DFT results

| Compound | System | Functional | Remark | Absolute IR intensity A per cell (E-field perpendicular to the surface) [km/mol] |
|---|---|---|---|---|
| α-cristobalite SiO2(101) slab bearing 4.9 single silanols (≡Si-OH) per square nanometer of surface | band of the C-H stretch of CH3 bonded to N (one mode per cell) at the reacting site after the step O-H* + HfCp(NMe2)3 → O-Hf(NMe2)3* + CpH, slab model with a cell area of 1.6 nm² | r2SCAN+rVV10 | not checked against measurements; the product may have lower forms | 8.9 |